| Crystal | Case | Method | Remark | Core-level C 1s binding-energy shift (relative to C bonded to 3 H and C in gaseous SiHMe(OEt)2) [eV] |
|---|---|---|---|---|
| α-cristobalite SiO2(101) with 4.9 Q³ silanols/nm² | C atom (in C3H9O4Si; bonded to 3 H and C) of the adsorbed product of the step O-SiHMe(OEt)* + O3 → O-SiMe(OEt)(OOOH)* (earlier: SiHMe(OEt)2 binds at O-H and loses OEt as EtOH), coverage 0.61 per nm² | PBEsol ΔSCF on r2SCAN+rVV10 geometries | not checked against measurements; the product may have lower forms | -0.15 |